Within GGA-PBE, SrCaPbTiO6 (I-4) (-1.5% biaxial strain in the (001) plane) (remark: doubtful: it includes the strain energy of another functional's geometry) is found to have an energy relative to the unstrained cell of 13.89 meV/atom.

Within GGA-PBEsol, ordered Sn0.3Si0.7 (R3m) (-1% biaxial strain in the (0001) plane) is found to have a volume of 24 Å³/atom.

Within SCAN, ThCr2Si2-type LuIr2Si2 is found to have a density of states within about 0.2 eV of the Fermi level of 0.291 states/eV per atom.

Cu2CdSnTe2S2 (Fmm2) (+2% biaxial strain in the (001) plane) was studied in GGA-PBEsol, where its volume equals 25 Å³/atom.

Tl2ZnCl4 (P2_1) was studied in GGA-PBE (remark: doubtful), where its hole mass (harmonic mean over directions) equals 3.055 m_e.

Nb3CrN4 (Imm2) (at 3 GPa) was studied in GGA-PBEsol, where its density of states at the Fermi level equals 0.367 states/eV per atom.

Ba2ZrTiO6 (P4/mmm) (-1.6% uniaxial strain along [110]) was studied in r²SCAN, where its lattice constant a equals 4.096 Å, its lattice constant c equals 8.200 Å, its density equals 6.154 g/cm³, its mean distance to the nearest neighbour equals 2.177 Å, its shortest distance from O to its first shell of neighbours equals 1.952 Å and its longest distance from O to its first shell of neighbours equals 2.148 Å.

Within GFN1-xTB (tight binding), WMoS3Se (P3m1) (+1.5% uniaxial strain along [1-100]) is found to have an electron effective mass of 0.99 m_e.

Within MACE-MPA-0 (machine-learned potential), CdSc2Si2O8 (P-3c1) is found to have a formation energy of -2.9 eV/atom.

ordered AlP0.5As0.5 (P3m1) was studied in GGA-PBEsol, where its density equals 3.065 g/cm³, its mean distance to the nearest neighbour equals 2.395 Å, its lattice constant a equals 3.934 Å, its lattice constant c equals 6.464 Å and its mean distance from the Al site to its 4 nearest neighbours equals 2.414 Å.

Within GFN1-xTB (tight binding), Al5P3AsSb (R3m) (remark: without LO-TO splitting) is found to have a highest zone-center phonon of 422 cm-1.

Mg2HgO3 (P-3m1) was studied in GGA-PBEsol, where its density equals 7.515 g/cm³, its mean distance to the nearest neighbour equals 2.166 Å, its lattice constant a equals 3.096 Å, its lattice constant c equals 7.914 Å and its mean distance from the Hg site to its 6 nearest neighbours equals 2.429 Å.

Within LDA, a two-dimensional structure of In3TeSeS is found to have an ionization potential of 5.9 eV.

LiLaBi2O7 (I-4m2) (+5.4% shear strain between [100] and [001]) was studied in r²SCAN (remark: doubtful), where its density of states within about 0.4 eV of the Fermi level equals 0.079 states/eV per atom.

Ga2AlP3 (P3m1) (+2.4% uniaxial strain along [1-100]) was studied in PET-OMat-S (machine-learned potential), where its volume equals 21 Å³/atom.

TiSi4C5 (R3m) was studied in PET-OMat-S (machine-learned potential), where its formation energy equals -0.2 eV/atom.

Within MACE-MPA-0 (machine-learned potential), NiAs2 (Fm-3m) (+0.5% uniaxial strain along [110]) is found to have a lowest optical phonon at the zone centre (negative if imaginary) of 129.1 cm⁻¹.

Cd4Zn2SeS5 (P3m1) was studied in Stillinger-Weber (force field) (remark: without LO-TO splitting), where its highest zone-center phonon equals 443 cm-1.

MgZrCSe (P3m1) was studied in GGA-PBEsol, where its electron effective mass equals 0.89 m_e.

Within rSCAN, CoAl (Pm-3m) (on the lattice of RhAl) is found to have a density of states within about 0.2 eV of the Fermi level of 0.616 states/eV per atom, a mean Fermi velocity of 4.614 10⁵ m/s and a largest spin moment on one atom of 0.773 μB.

Experimentally, unstrained Cu0.9Ni0.1 (alloy) has a band gap of 0 eV (metallic, no gap). Within GGA-PBEsol, NiCu9 (P-6m2) (-1% uniaxial strain along [11-20]) is found to have a computed band gap of 0.0 eV.

Within LDA, Pt3Al7 (Im-3m) is found to have a density of 7.856 g/cm³, a mean distance to the nearest neighbour of 2.537 Å, a lattice constant a of 8.682 Å and a mean distance from the Al site to its first shell of neighbours of 2.636 Å.

Within r²SCAN, ordered TiGe0.5Si1.5 (C222) (-0.75% uniaxial strain along [001]) is found to have a longest distance from Ti to its first shell of neighbours of 2.815 Å and a mean transverse strain of 0.137 %.

Ba3ZrNb2O9 (P-3m1) was studied in MACE-MPA-0 (machine-learned potential), where its volume equals 15 Å³/atom.